DFT results

hexagonal BaAl2O4 (space group P63) | r²SCAN shifted to the HSE06 gap | n$_{∞}$: 1.66 | high-frequency dielectric constant: 2.76 | real part of the complex refractive index at 589 nm: 1.68 | long-wavelength birefringence: 0.002 | birefringence at 589 nm: 0.002 | V-number: 58
C$_{13}$H$_{13}$N$_{3}$O$_{6}$ (space group P$\bar{1}$, #2) | r²SCAN+rVV10 | mean atoms-in-molecules (AIM) charge on C: 0.28 e | mean atoms-in-molecules (AIM) charge on H: 0.10 e | mean atoms-in-molecules (AIM) charge on O: -0.73 e | mean atoms-in-molecules (AIM) charge on N: -0.18 e